First-principles data

- K6Na3GaSb4 (P63/mmc), Ga on Na's site: HSE06 (remark: further charges may be stable) (+2/0) CTL above the VBM 0.66 eV, (+2/0) CTL below the CBM 0.72 eV
- orthorhombic-I HfO2 (Pbca), Nb on Hf's site: r2SCAN with HSE06 band edges (+1/0) CTL above the VBM 4.01 eV, (+1/0) CTL below the CBM 1.96 eV, (0/−1) CTL below the CBM 1.45 eV
- black phosphorus, Cu_i: HSE06 (remark: further charges may be stable) (+1/0) CTL above the VBM 0.51 eV
- α-titanium nitride bromide (Pmmn), Nb_Ti: r2SCAN+rVV10 with HSE06 band edges (remark: further charges may be stable) (+1/0) CTL above the VBM 1.59 eV
- orthorhombic lanthanum indate (Pnma), Co_In: r2SCAN with HSE06 band edges (+2/+1) CTL above the VBM 0.82 eV
- rutile titanium dioxide (P4_2/mnm), Nb_Ti: r2SCAN with HSE06 band edges (remark: further charges may be stable) (+1/0) CTL above the VBM 3.24 eV, (+1/0) CTL below the CBM 0.14 eV [lab value: TiO2 (phase not stated): defect level below the conduction band 0.2 eV (for Nb, donor, impurity ionisation energy), defect level below the conduction band 0.05 eV (for Nb, donor, approximate ionization energy)]
- rhombohedral perovskite lanthanum aluminate, N_O–F_O: HSE06 (remark: the host may rearrange around F_O–N_O(+2)) (+2/+1) CTL above the VBM 1.21 eV, (+2/+1) CTL below the CBM 4.25 eV
- 4H-silicon carbide (P6_3mc), N_C, Wyckoff position 2b at (1/3, 2/3, 0.44): HSE06 (remark: further charges may be stable) (+1/0) CTL above the VBM 3.09 eV [lab value: SiC (4H, P63mc): defect level below the conduction band 100 meV, or 0.1 eV (for N, donor, deeper level (ED2))]
- triclinic Sr4Hf3SnO12 (P-1), V_Sn: r2SCAN with HSE06 band edges (+4/+3) CTL above the VBM 1.29 eV, (+4/+3) CTL below the CBM 4.63 eV
- Sr2CaWO6 (P21/c), W on Ca's site: r2SCAN with HSE06 band edges (+1/0) CTL above the VBM 4.27 eV, (+1/0) CTL below the CBM 0.36 eV
- chalcopyrite CuBSe2, F_Se: HSE06 (+1/−1) CTL above the VBM 1.08 eV, (+1/−1) CTL below the CBM 1.31 eV, (−1/−2) CTL above the VBM 2.22 eV, (−1/−2) CTL below the CBM 0.17 eV
- double perovskite Sr2InNbO6 (P2_1/c), V_Nb: HSE06 (+3/+2) CTL above the VBM 1.00 eV, (+3/+2) CTL below the CBM 4.28 eV
- antiperovskite Sr3SnO (Pm-3m), interstitial Sn: HSE06 (remark: further charges may be stable) (−1/−2) CTL above the VBM 0.10 eV, (−1/−2) CTL below the CBM 0.06 eV
- Cu3PS4 (Pmn21), V on Cu's site, site 2a at 0 0.15 0: DD-RSH-CAM (+1/−1) CTL above the VBM 2.02 eV, (+1/−1) CTL below the CBM 0.56 eV
- mazorite (barium phosphate), O_i: r2SCAN with HSE06 band edges (+2/+1) CTL above the VBM 0.40 eV
- bulk Janus 3R-molybdenum sulfide selenide, F_Se: HSE06 (+1/0) CTL above the VBM 0.56 eV, (+1/0) CTL below the CBM 0.82 eV, (0/−1) CTL above the VBM 1.23 eV, (0/−1) CTL below the CBM 0.14 eV
- spinel Y2MgS4, V_Y: r2SCAN with HSE06 band edges (remark: further charges may be stable) (+1/−2) CTL above the VBM 1.37 eV, (+1/−2) CTL below the CBM 1.41 eV, (−2/−3) CTL above the VBM 1.66 eV, (−2/−3) CTL below the CBM 1.12 eV
- rhombohedral tungsten disulfide, Cl_S, Wyckoff position 3a (0, 0, 0.42): HSE06 (+1/0) CTL above the VBM 1.19 eV, (+1/0) CTL below the CBM 0.42 eV, (0/−1) CTL above the VBM 1.51 eV, (0/−1) CTL below the CBM 0.10 eV
- tetragonal SrCa2BiN (P4/mmm), V_N: HSE06 (remark: further charges may be stable) (+2/+1) CTL above the VBM 0.43 eV, (+2/+1) CTL below the CBM 0.40 eV, (+1/0) CTL above the VBM 0.83 eV, (+1/0) CTL below the CBM 0.00 eV
- zircon-type lutetium orthovanadate (I4_1/amd), v_O: r2SCAN with HSE06 band edges (remark: further charges may be stable) (+2/+1) CTL above the VBM 3.28 eV, (+2/+1) CTL below the CBM 1.20 eV
- chalcopyrite InAlAs2 (I-42d), interstitial Al: HSE06 (0/−1) CTL above the VBM 1.56 eV, (0/−1) CTL below the CBM 0.08 eV
- Bi3InMo2O12 (C2/c), In vacancy: HSE06 (remark: further charges may be stable) (+3/+2) CTL above the VBM 0.57 eV, (+3/+2) CTL below the CBM 3.38 eV
- triclinic BaV8O21 (P-1), Gd_Ba: r2SCAN with HSE06 band edges (remark: further charges may be stable; 4f levels left out) (+1/0) CTL above the VBM 2.37 eV
- tetragonal Li4UO5 (I4/m), Co_U: r2SCAN with HSE06 band edges (+1/0) CTL above the VBM 1.09 eV, (+1/0) CTL below the CBM 2.94 eV, (0/−1) CTL above the VBM 1.10 eV, (0/−1) CTL below the CBM 2.94 eV
- tetragonal Li2SrGeS4 (I-42m), V_Sr: r2SCAN with HSE06 band edges (remark: further charges may be stable) (+2/−1) CTL above the VBM 0.51 eV, (+2/−1) CTL below the CBM 2.74 eV
- m-lanthanum niobate, Nb_i: r2SCAN with HSE06 band edges (+5/+4) CTL above the VBM 2.59 eV, (+5/+4) CTL below the CBM 2.78 eV, (+4/+3) CTL above the VBM 2.86 eV, (+4/+3) CTL below the CBM 2.51 eV, (+3/+2) CTL above the VBM 3.40 eV, (+3/+2) CTL below the CBM 1.97 eV
- LiBO2 (I-42d), B vacancy: HSE06 (−1/−2) CTL above the VBM 2.92 eV, (−1/−2) CTL below the CBM 6.29 eV
- monoclinic Ca2LaNbO6 (Pc), V_La: HSE06 (+3/+2) CTL above the VBM 0.22 eV, (+2/+1) CTL above the VBM 0.96 eV
- monoclinic Ag6W3O8(TeO3)4 (C2/c), Mn_Te, 8f site, fractional coordinates 0.08, 0.36, 0.04: r2SCAN with HSE06 band edges (+3/+2) CTL above the VBM 0.33 eV
- YAG (Y3Al5O12) (Ia-3d), W on Y's site: r2SCAN with HSE06 band edges (0/−1) CTL above the VBM 5.96 eV, (0/−1) CTL below the CBM 0.30 eV
- tetragonal Ge3O4 (P4_2/mbc), N_O, Wyckoff site 8h, x = 0.1, y = 0.62, z = 0: r2SCAN with HSE06 band edges (remark: further charges may be stable) (0/−1) CTL above the VBM 0.93 eV, (0/−1) CTL below the CBM 2.25 eV
- rhombohedral CdIn4As4S (R3m), Li_Cd: HSE06 (0/−1) CTL above the VBM 0.04 eV, (0/−1) CTL below the CBM 0.44 eV